Crystal; Symmetry; Case; Method; Result
BaMg₂Sb₂; P3̄m1, #164; lattice fixed to that of BaMg₂Bi₂; DFT-PBEsol; reciprocal of the direction-averaged inverse hole effective mass 0.218 m_0
ordered Ge₀.₂₅Si₀.₇₅; P3m1, #156; ε_biax = -3% in the (0001) plane; DFT-PBEsol; "elastic stiffness coefficient c44 45.15 GPa; ΔE vs. the undeformed cell 26.28 meV atom⁻¹; mean in-plane normal stress in the tension-positive convention -7.114 GPa; Poisson's ratio νH in the Hill approximation 0.260; polycrystalline longitudinal sound velocity 7.502 km s⁻¹; transverse sound velocity vt of the polycrystalline aggregate 4.270 km s⁻¹"
RbSe3Cl; R3m; -; r²SCAN+D3(BJ); calculated direct gap Eg,dir 1.276 eV
antiperovskite La3AlN; Pm-3m; -; DFT (r2SCAN); mean density of states in a window of roughly ±0.2 eV centred on EF 0.439 states/eV per atom